DFT results

According to r²SCAN on HSE06 geometries, In on Hf's site next to Y on Hf's site in monoclinic HfO2 (P21/c) (charge -1, spin 1/2, about C1 symmetry, nucleus: O with 2 Hf at 2.14 to 2.18 Å, 1 In at 2.19 Å and 1 Y at 2.32 Å, 2.47 Å from the atom with the most spin) (remark: this charge is never the stable one; in a test radical the isotropic part was over 25% off the all-electron value) has a ¹⁷O Fermi contact term of -18.8 MHz and an anisotropic part b of the ¹⁷O hyperfine interaction (A∥ = a<sub>iso</sub> + 2b) of -17.7 MHz.